Calculations on the (100) face of ordered Cd0.4Hg0.4Zn0.2Te in I-4m2 (t_film = 9.1 Å) with HSEsol yield a computed smallest direct gap of 1.574 eV.

With DFT-PBEsol, we obtain for MoCo3Si4 in R3 a volume of 11.7 Å³ per atom.

Calculations on Co_Pt in fluorite-type Sn2Pt (1 of 8 replaced) with DFT-HSE06 (remark: doubtful) yield a density of states within about 0.4 eV of the Fermi level of 0.250 states/eV per atom.

With DFT-HSE06, we obtain for Te_S (site 2 of 4) in ordered Mg0.25Zn0.75S0.5Se0.5 in P3m1 (1 of 12 replaced) (remark: doubtful: it includes the strain energy of another functional's geometry) a substitution energy of 0.74 eV.

Experiment gives undoped GaInO3 (β-Ga2O3 type, C2/m) a band gap of 3.3 eV (approximate). Calculations on Ni_Ga in GaInO3 II (1 of 8 replaced) with M11 (remark: doubtful) yield a computed widest gap near the Fermi level of 2.683 eV.

With MACE-MPA-0 (machine-learned potential), we obtain for ordered BaSn0.5Si0.5S3 in C2 a volume of 28.2 Å³ per atom.

With PET-OMAD-S (machine-learned potential), we obtain for Ag2SiSe3 in Cmc21 a volume of 23.9 Å³ per atom.

With DFT-PBEsol, we obtain for ZnTi4Ge7 in I-4m2 a density of states within about 0.4 eV of the Fermi level of 0.395 states/eV per atom.

Calculations on RuVNb4 in Cmmm with PET-OMAD-S (machine-learned potential) yield a volume of 16.0 Å³ per atom.

Calculations on neutral v_Au (site 5 of 5) in Au15Pt in P-6m2 (supercell of 32 atoms, under platinum-rich conditions) with DFT-HSE06 (remark: doubtful: it includes the strain energy of another functional's geometry) yield a formation energy of 0.59 eV.

Calculations on the (110) face of ZnNiCoTi in F-43m (t_film = 6.1 Å) with DFT-r2SCAN yield a surface energy of 2.13 J/m².

Calculations on CrNa2KO4 in I-42m with DFT-PBEsol yield a density of states within about 0.2 eV of the Fermi level of 0.584 states/eV per atom, a spin polarisation near the Fermi level of 100 %, a shear modulus (Hill average) of 18.23 GPa, a Young's modulus (Hill average) of 48.00 GPa, an elastic constant C11 of 100.4 GPa and an elastic constant C12 of 22.25 GPa.

Calculations on a 2D slab of 2H-tantalum disulfide (2L) with r²SCAN+D3(BJ) yield a cleavage energy of 0.45 J/m².

With HSE12, we obtain for the (010) face of Zn5Pd6Hf in Cmmm (t_film = 12.0 Å) a work function of 4.23 eV.

Calculations on Sn4Fe4Ru3OsZr4 in P-43m with DFT-HSE06 yield a volume of 15.7 Å³ per atom.

Calculations on calcium diselenite in C2/c with DFT-HSE06 yield a formation energy of -1.46 eV per atom.